Calculated properties

The (112̄0) facet of SrMg₂Rh (No. 160) (6.9 Å film) was studied in DFT-PBEsol, where its density of states N(E) averaged over approximately EF ± 0.2 eV equals 0.622 states/eV per atom.

YHfN₂ (No. 166) was studied in r2SCAN+SOC, where its density of states N(E) averaged over approximately EF ± 0.2 eV equals 0.213 states/eV per atom and its Fermi velocity averaged over the Fermi surface equals 9.110 10⁵ m/s.

A nanosheet of cuprous telluride (Cu₂Te) (No. 63) (2 layers) was studied in vdW-DF3-opt1 (remark: doubtful: the k-mesh, or the interpolation on it, may be too coarse), where its density of states N(E) averaged over approximately EF ± 0.2 eV equals 0.583 states/eV per atom.

Within DFT (LDA), the (110) facet of W₄Mo₅ (No. 139) (13.3 Å film) (remark: doubtful: it includes the strain energy of another functional's geometry) is found to have a specific surface energy of 3.37 J/m^2.

The (100) facet of PbFCl-type cerium oxychloride (No. 129) (6.0 Å film) was studied in DFT-PBEsol, where its specific surface energy equals 0.84 J/m^2.

As substituting for P in BaSrPd2P2 (P-3m1) (1 in 8) was studied in BEEF-vdW (remark: doubtful: it includes the strain energy of another functional's geometry), where its energy of substitution equals 0.10 eV.

Within DFT (LDA), KRbLiHgF₆ (No. 216) is found to have an atomic volume of 13.8 Å³/atom.

Within r2SCAN+rVV10, a neutral Co vacancy (site 1 of 2) in IrCo2Ni (I-4m2) (32-atom cell) is found to have a density of states N(E) averaged over approximately EF ± 0.4 eV of 0.811 states/eV per atom, a spin polarisation of the electronic states near the Fermi level of -43.83 %, a total spin magnetic moment of the cell of 43.33 μB and a maximum spin magnetic moment on a single atom of 2.145 μB.

Fe replacing S in sulfuric anhydride (SO₃) (No. 14) (1 in 8) was studied in r2SCAN+rVV10, where its lattice constant a equals 6.099 Å, its lattice constant b equals 4.078 Å, its unit-cell parameter c equals 8.792 Å, its mean dopant-site bond length (CN = 2) equals 1.561 Å and its lattice volume change on a per-atom basis equals 1.116 %.

Within PBEsol+DMFT, Rb₂Cu₂Mn₂TeS₃ (No. 5) (remark: not the ground state) is found to have a maximum dynamically screened moment of a d shell in the paramagnetic state of 4.720 μB and a maximum equal-time d-shell moment of 4.750 μB.

The (11-20) surface of Ag2Cu7 (P-31m) (6.8 Å film) was studied in DFT-PBEsol, where its WF equals 4.59 eV.

The (101̄0) facet of SrPt₂CuSi₂ (No. 164) (3.6 Å film) was studied in DFT-HSE06 (remark: doubtful: it includes the strain energy of another functional's geometry), where its specific surface energy equals 1.62 J/m^2.

The (001) surface of TaPt2 (I4/mmm) (16.8 Å film) was studied in OFR2, where its WF equals 5.28 eV.

Within DFT-HSE06, the (101) facet of BaRh₂B₂ (No. 139) (11.0 Å film) (remark: doubtful: it includes the strain energy of another functional's geometry) is found to have a specific surface energy of 1.50 J/m^2.

A nanosheet of zirconium diiodide (ZrI₂) was studied in WC, where its VBM depth below vacuum equals 3.90 eV.

A nanosheet of WReS₄ (No. 59) (1 layer) was studied in r2SCAN+rVV10, where its density of states N(E) averaged over approximately EF ± 0.2 eV equals 0.491 states/eV per atom.

Within r2SCAN+rVV10, the (110) facet of Sc₃Co₂Pd (No. 123) (6.7 Å film) (remark: doubtful) is found to have a density of states N(E) averaged over approximately EF ± 0.2 eV of 0.604 states/eV per atom.

Al substituting for Sn in SnTe2 (P63mc) (1 in 8) was studied in HSE06+D3(BJ), where its density of states N(E) averaged over approximately EF ± 0.4 eV equals 0.328 states/eV per atom.

The neutral vanadium vacancy (next to 4 C and 2 N) in Hf₂V₂C₃N (No. 47) (32-atom cell) was studied in vdW-DF-cx, where its density of states N(E) averaged over approximately EF ± 0.4 eV equals 0.467 states/eV per atom.

Fe replacing Ir in Mg₃TaIr₄ (No. 123) (1 in 16) was studied in DFT-PBEsol, where its energy of substitution equals 1.60 eV.

Within DFT-PBEsol, the (110) facet of Ba₃LaS₄ (No. 13) (11.1 Å film) is found to have a density of states N(E) averaged over approximately EF ± 0.2 eV of 0.296 states/eV per atom.

Within DFT-r2SCAN, the (001) surface of Zr5Ni2 (C2/c) (9.3 Å film) is found to have a specific surface energy of 1.74 J/m^2.

The (112̄0) facet of Mn₄GaC₂As (No. 187) (7.3 Å film) was studied in DFT-HSE06, where its computed VBM–CBM gap equals 0.00 eV.

Within DFT (LDA), a neutral Ga-on-Sb antisite defect (site 2 of 6) in Ga₅AlSb₆ (No. 6) (24-atom cell, from the pure elements) (remark: doubtful: it includes the strain energy of another functional's geometry) is found to have a defect formation enthalpy ΔHf of 1.30 eV.

A neutral Sn-on-Pt antisite defect in TaSn₂Pt₂Se₁₀ (No. 164) (45-atom cell, from the pure elements) was studied in MS1 (remark: doubtful: it includes the strain energy of another functional's geometry), where its defect formation enthalpy ΔHf equals 0.20 eV.

A (100)-cut slab of Zr₂Co₂Sn (about 11 Å thick (on the ordered crystal's own axes), with Fe for the outermost Co) was studied in DFT-PBEsol, where its WF equals 3.58 eV.

The (001) facet of vanadium monoxide (VO) (No. 129) (13.4 Å film) was studied in DFT-HSE06, where its computed VBM–CBM gap equals 0.00 eV.

Within HSEsol, ZrTi₂MoN₂ (No. 10) is found to have a density of states N(E) averaged over approximately EF ± 0.4 eV of 0.308 states/eV per atom.

In replacing Sr in strontium dialuminate (SrAl₄O₇) (No. 15) (1 in 4) was studied in DD-r2SCANH, where its computed E_gap (HOMO-LUMO) equals 3.028 eV, its total spin magnetic moment of the cell equals 1 μB and its maximum spin magnetic moment on a single atom equals 0.522 μB.

Within DFT-HSE06, the (112̄0) facet of Sn₃P₄ (No. 166) (6.1 Å film) is found to have a density of states N(E) averaged over approximately EF ± 0.2 eV of 0.198 states/eV per atom.

Within DFT-PBEsol, MgZn3W4N8 (C2/m) is found to have a heat of formation of -0.59 eV atom⁻¹.

Within DFT-PBEsol, a neutral C-on-N antisite defect in Ta₆CN₂ (No. 164) (36-atom cell, from the pure elements) is found to have a defect formation enthalpy ΔHf of 0.66 eV.